Computed values

compound & system & theory & nearest-neighbour Co–H distance [Å] \\
\hline
one Co atom on free-standing single-layer h-BN with a one-ring hole of six atoms, mono-H-terminated at its 6 rim atoms & where it lands & r2SCAN+rVV10 & 1.85 \\